Calculations on TaPtS4 (space group P2/m, #10) (at 2 GPa) with r²SCAN+D3(BJ) yield a lattice parameter a of 5.463 Å, a unit-cell parameter b of 3.489 Å, a lattice parameter c of 5.963 Å, a density of 7.367 g/cm^3, an average distance from each atom to its closest neighbor of 2.415 Å and a smallest first-neighbour distance of tantalum of 2.423 Å.

With LDA, we obtain for MgIn2GeO6 (space group P-6m2, #187) (at 8 GPa) a lattice parameter a of 3.365 Å, a lattice parameter c of 11.25 Å, a density of 6.360 g/cm^3, an average distance from each atom to its closest neighbor of 1.914 Å, a smallest first-neighbour distance of oxygen of 1.751 Å and a longest O–X distance (X = first-shell neighbor) of 2.041 Å.

With GGA-PBE, we obtain for CsHoCoSe3 (space group Cmcm, #63) a lattice parameter a of 4.106 Å, a unit-cell parameter b of 16.29 Å and a lattice parameter c of 10.85 Å.

As measured, NbN (Fm-3m) has a = 4.388 Å (fcc) and a density of 8.4 g/cm³ (NaCl type). With GGA-PBE, we obtain for NbN (space group Fm-3m) a lattice parameter a of 4.410 Å, a density of 8.280 g/cm^3 and an average distance from each atom to its closest neighbor of 2.205 Å.

Calculations on TiWC (space group P3m1) with r²SCAN yield a lattice parameter a of 3.001 Å, a lattice parameter c of 4.821 Å, a density of 10.76 g/cm^3, an average distance from each atom to its closest neighbor of 2.119 Å, a smallest first-neighbour distance of titanium of 2.114 Å and a longest Ti–X distance (X = first-shell neighbor) of 2.114 Å.

Calculations on Li4RuCoO6 (space group C2, #5) with PBE+U yield a lattice parameter a of 5.025 Å, a unit-cell parameter b of 8.701 Å, a lattice parameter c of 5.075 Å and a β (conventional cell) of 109.4 degrees.

Calculations on Ga2AlAs3 (space group Imm2, #44) ((001) biaxial strain, ε = +1.6%) with GGA-PBEsol yield a lattice parameter a of 4.092 Å, a unit-cell parameter b of 12.26 Å, a lattice parameter c of 5.592 Å, a density of 4.631 g/cm^3, an average distance from each atom to its closest neighbor of 2.474 Å and a smallest first-neighbour distance of aluminum of 2.471 Å.

Calculations on CuAu-I ordered In0.5Ga0.5As (+3% axial strain in the [110] direction) with GGA-PBEsol yield a lattice parameter a of 4.188 Å, a lattice parameter c of 5.845 Å, a density of 5.421 g/cm^3, an average distance from each atom to its closest neighbor of 2.522 Å, a smallest first-neighbour distance of gallium of 2.489 Å and a longest Ga–X distance (X = first-shell neighbor) of 2.489 Å.